Simulation summary

## solid Ti2(C4H10Se2)Cl8 (C4H10Se2 has SMILES CC[Se][Se]CC), molecular crystal, space group P3121, 3 formula units per primitive cell
r2SCAN-D4//rev-vdW-DF2 results
remark: the same calculation in rev-vdW-DF2 missed its lab check on differences between like compounds
static sublimation energy without vibrational contributions: 119.1 kJ mol⁻¹
enthalpy of sublimation at 298 K: 114.9 kJ mol⁻¹
static sublimation energy (D4 dispersion term only): 70.7 kJ mol⁻¹

## solid B3N3H6 (SMILES B1NBNBN1), molecular solid, SG P43212, 4 f.u./primitive cell
r2SCAN-D4//rev-vdW-DF2 results
remark: the same calculation in rev-vdW-DF2 missed its lab check on differences between like compounds
static sublimation energy without vibrational contributions: 52.1 kJ mol⁻¹
enthalpy of sublimation at 298 K: 47.4 kJ mol⁻¹
static sublimation energy (D4 dispersion term only): 27.4 kJ mol⁻¹

## solid Mo(C8H11N)(CO)3 (C8H11N has SMILES CN(C)c1ccccc1), hypothetical molecular crystal isostructural with its chromium counterpart, space group P-1, 4 formula units per primitive cell
rev-vdW-DF2 results
remark: this method missed its lab check on differences between like compounds; this functional's sublimation energies depend on the pseudopotentials
static sublimation energy without vibrational contributions: 126.8 kJ mol⁻¹
ΔH_sub(298 K) estimated as ΔE_static − 2RT: 121.9 kJ mol⁻¹
ΔE (crystal → unrelaxed gas-phase molecules): 132.5 kJ mol⁻¹
negative of the intramolecular strain energy in the crystal: -5.6 kJ mol⁻¹

## sublimation 1/2 Al2(dmae)2(Me)4(s) → AlC6H16NO(g), molecular crystal, space group Pccn, 4 formula units per primitive cell, hypothetical packing copied from the In analogue
r2SCAN+rVV10//rev-vdW-DF2 results
remark: the same calculation in rev-vdW-DF2 missed its lab check on differences between like compounds
static sublimation energy without vibrational contributions: 140.1 kJ mol⁻¹
enthalpy of sublimation at 298 K: 134.2 kJ mol⁻¹

## sublimation Ag2(thd)2(PEt3)2(s) → Ag2(thd)2(PEt3)2(g), P-1 phase, molecular solid, 2 formula units in each primitive cell
PBE0-D4//rev-vdW-DF2 results
remark: the same calculation in rev-vdW-DF2 missed its lab check on differences between like compounds
static sublimation energy without vibrational contributions: 168.6 kJ mol⁻¹
ΔH_sub(298 K) estimated as ΔE_static − 2RT: 163.6 kJ mol⁻¹
static sublimation energy (D4 dispersion term only): 200.6 kJ mol⁻¹

## solid Bi(Me)3, molecular crystal, space group P-1, 2 formula units per primitive cell
r2SCAN+rVV10//rev-vdW-DF2 results
remark: the same calculation in rev-vdW-DF2 missed its lab check on differences between like compounds
static sublimation energy without vibrational contributions: 51.5 kJ mol⁻¹
enthalpy of sublimation at 298 K: 47.1 kJ mol⁻¹

## solid Cu(C7H10F6NO)2 (C7H10F6NO has SMILES CNC(C)CC([O-])(C(F)(F)F)C(F)(F)F), P2/c phase, molecular solid, 2 formula units in each primitive cell
rev-vdW-DF2 results
remark: this method missed its lab check on differences between like compounds; this functional's sublimation energies depend on the pseudopotentials
static sublimation energy without vibrational contributions: 123.4 kJ mol⁻¹
enthalpy of sublimation at 298 K: 117.6 kJ mol⁻¹
ΔE (crystal → unrelaxed gas-phase molecules): 144.1 kJ mol⁻¹
negative of the intramolecular strain energy in the crystal: -20.7 kJ mol⁻¹

## solid Zn(tmeda)(C4H7)2 (C4H7 has SMILES [CH-]=C(C)C), P21/c phase, molecular solid, 4 formula units in each primitive cell
PBE0-D4//rev-vdW-DF2 results
remark: the same calculation in rev-vdW-DF2 missed its lab check on differences between like compounds
static sublimation energy without vibrational contributions: 104.9 kJ mol⁻¹
ΔH_sub(298 K) estimated as ΔE_static − 2RT: 99.9 kJ mol⁻¹
static sublimation energy (D4 dispersion term only): 108.9 kJ mol⁻¹

## solid Sn(hmds)(C7H11N2) (C7H11N2 has SMILES CN(C)Cc1ccc[n-]1), P21/c phase, molecular solid, 4 formula units in each primitive cell
r2SCAN-D4//rev-vdW-DF2 results
remark: the same calculation in rev-vdW-DF2 missed its lab check on differences between like compounds
static sublimation energy without vibrational contributions: 114.5 kJ mol⁻¹
ΔH_sub(298 K) estimated as ΔE_static − 2RT: 109.5 kJ mol⁻¹
static sublimation energy (D4 dispersion term only): 75.5 kJ mol⁻¹

## sublimation Al2(NMe2)4(Me)2(s) → Al2(NMe2)4(Me)2(g), ordered model of a disordered molecular solid, space group P21/c, 4 formula units in the primitive cell, assumed isostructural with the gallium analog
r2SCAN+rVV10//rev-vdW-DF2 results
remark: the same calculation in rev-vdW-DF2 missed its lab check on differences between like compounds
static sublimation energy without vibrational contributions: 109.8 kJ mol⁻¹
ΔH_sub(298 K) estimated as ΔE_static − 2RT: 104.8 kJ mol⁻¹

## solid Al(iPr-guan)2(NMe2), C2/c phase, molecular solid, 2 formula units in each primitive cell
r2SCAN+rVV10//rev-vdW-DF2 results
remark: the same calculation in rev-vdW-DF2 missed its lab check on differences between like compounds
static sublimation energy without vibrational contributions: 142.8 kJ mol⁻¹
ΔH_sub(298 K) estimated as ΔE_static − 2RT: 137.8 kJ mol⁻¹

## sublimation Ru2(C5H4Me)2(CO)4(s) → Ru2(C5H4Me)2(CO)4(g), P21/c phase, molecular solid, 2 formula units in each primitive cell
rev-vdW-DF2 results
remark: this method missed its lab check on differences between like compounds; this functional's sublimation energies depend on the pseudopotentials
static sublimation energy without vibrational contributions: 133.5 kJ mol⁻¹
ΔH_sub(298 K) estimated as ΔE_static − 2RT: 128.5 kJ mol⁻¹
ΔE (crystal → unrelaxed gas-phase molecules): 139.4 kJ mol⁻¹
negative of the intramolecular strain energy in the crystal: -5.9 kJ mol⁻¹

## solid Zr(C9H16NO2)2(NEt2)2 (C9H16NO2 has SMILES COCCCN=C(C)C=C(C)[O-]), C2/c phase, molecular solid, 2 formula units in each primitive cell
PBE0-D4//rev-vdW-DF2 results
remark: the same calculation in rev-vdW-DF2 missed its lab check on differences between like compounds
static sublimation energy without vibrational contributions: 129.7 kJ mol⁻¹
ΔH_sub(298 K) estimated as ΔE_static − 2RT: 124.7 kJ mol⁻¹
static sublimation energy (D4 dispersion term only): 157.3 kJ mol⁻¹

## Ti(C5H5)Cl3(cr), P21/m phase, molecular solid, 2 formula units in each primitive cell
r2SCAN-D4//rev-vdW-DF2 results
remark: the same calculation in rev-vdW-DF2 missed its lab check on differences between like compounds
static sublimation energy without vibrational contributions: 78.3 kJ mol⁻¹
enthalpy of sublimation at 298 K: 72.7 kJ mol⁻¹
static sublimation energy (D4 dispersion term only): 39.1 kJ mol⁻¹

## solid Ga(C5H10NOS)(Et)2 (C5H10NOS has SMILES CCN(CC)C(=O)[S-]), hypothetical molecular crystal isostructural with its indium counterpart, space group P21/c, 4 formula units per primitive cell
r2SCAN+rVV10//rev-vdW-DF2 results
remark: the same calculation in rev-vdW-DF2 missed its lab check on differences between like compounds
static sublimation energy without vibrational contributions: 113.0 kJ mol⁻¹
ΔH_sub(298 K) estimated as ΔE_static − 2RT: 108.0 kJ mol⁻¹

## solid Ti(C9H15N2)(C5H4tBu)Cl2 (C9H15N2 has SMILES CC(C)c1cc(C(C)C)[n-]n1), C2/c phase, molecular solid, 4 formula units in each primitive cell
r2SCAN-D4//rev-vdW-DF2 results
remark: the same calculation in rev-vdW-DF2 missed its lab check on differences between like compounds
static sublimation energy without vibrational contributions: 120.5 kJ mol⁻¹
ΔH_sub(298 K) estimated as ΔE_static − 2RT: 115.6 kJ mol⁻¹
static sublimation energy (D4 dispersion term only): 80.1 kJ mol⁻¹

## sublimation 1/2 Al2(C7H17N2O)2(Me)4(s) → AlC9H23N2O(g) (C7H17N2O has SMILES CN(C)CC([O-])CN(C)C), molecular crystal, space group P-1, 1 formula unit per primitive cell, hypothetical packing copied from the In analogue, an ordered model of a disordered crystal
rev-vdW-DF2 results
remark: this method missed its lab check on differences between like compounds; this functional's sublimation energies depend on the pseudopotentials
static sublimation energy without vibrational contributions: 135.7 kJ mol⁻¹
ΔH_sub(298 K) estimated as ΔE_static − 2RT: 130.7 kJ mol⁻¹

## solid Sn(S2CNEt2)2(Me)2, molecular crystal, space group C2/c, 6 formula units per primitive cell
r2SCAN+rVV10//rev-vdW-DF2 results
remark: the same calculation in rev-vdW-DF2 missed its lab check on differences between like compounds
static sublimation energy without vibrational contributions: 148.6 kJ mol⁻¹
enthalpy of sublimation at 298 K: 145.0 kJ mol⁻¹

## reaction (1/2) Nb2I10(cr) → NbI5(g), molecular solid, P-1, 1 f.u. per primitive cell
r2SCAN-D4//rev-vdW-DF2 results
remark: the same calculation in rev-vdW-DF2 missed its lab check on differences between like compounds
static sublimation energy without vibrational contributions: 104.6 kJ mol⁻¹
enthalpy of sublimation at 298 K: 99.8 kJ mol⁻¹

## solid C9H21O3Sb (SMILES CC(C)[O][Sb]([O]C(C)C)[O]C(C)C), molecular crystal, space group Pbca, 8 formula units per primitive cell
r2SCAN+rVV10//rev-vdW-DF2 results
remark: the same calculation in rev-vdW-DF2 missed its lab check on differences between like compounds
static sublimation energy without vibrational contributions: 107.8 kJ mol⁻¹
ΔH_sub(298 K) estimated as ΔE_static − 2RT: 102.9 kJ mol⁻¹

## solid Hf(C9H18NO)3(NMe2) (C9H18NO has SMILES CC(C)(C)N=C([O-])C(C)(C)C), molecular crystal, space group P21/c, 4 formula units per primitive cell, hypothetical packing copied from the Zr analogue, an ordered model of a disordered crystal
PBE0-D4//rev-vdW-DF2 results
remark: the same calculation in rev-vdW-DF2 missed its lab check on differences between like compounds
static sublimation energy without vibrational contributions: 123.2 kJ mol⁻¹
ΔH_sub(298 K) estimated as ΔE_static − 2RT: 118.2 kJ mol⁻¹
static sublimation energy (D4 dispersion term only): 151.5 kJ mol⁻¹

## sublimation Zn2(C14H25N2Si)2(Me)2(s) → Zn2(C14H25N2Si)2(Me)2(g) (C14H25N2Si has SMILES CC(C)C(C)(C)[Si](C)(C)[N-]Cc1ccccn1), P21/c phase, molecular solid, 2 formula units in each primitive cell
PBE0-D4//rev-vdW-DF2 results
remark: the same calculation in rev-vdW-DF2 missed its lab check on differences between like compounds
static sublimation energy without vibrational contributions: 170.5 kJ mol⁻¹
ΔH_sub(298 K) estimated as ΔE_static − 2RT: 165.5 kJ mol⁻¹
static sublimation energy (D4 dispersion term only): 203.9 kJ mol⁻¹

## solid Ti(hmds)(C5H5)Cl2, P-1 phase, molecular solid, 2 formula units in each primitive cell
PBE0-D4//rev-vdW-DF2 results
remark: the same calculation in rev-vdW-DF2 missed its lab check on differences between like compounds
static sublimation energy without vibrational contributions: 107.0 kJ mol⁻¹
ΔH_sub(298 K) estimated as ΔE_static − 2RT: 102.0 kJ mol⁻¹
static sublimation energy (D4 dispersion term only): 115.0 kJ mol⁻¹

## solid C8H12O8Si (SMILES CC(=O)O[Si](OC(C)=O)(OC(C)=O)OC(C)=O), P-421c phase, molecular solid, 2 formula units in each primitive cell
PBE0-D4//rev-vdW-DF2 results
remark: the same calculation in rev-vdW-DF2 missed its lab check on differences between like compounds
static sublimation energy without vibrational contributions: 120.8 kJ mol⁻¹
enthalpy of sublimation at 298 K: 115.6 kJ mol⁻¹
static sublimation energy (D4 dispersion term only): 100.6 kJ mol⁻¹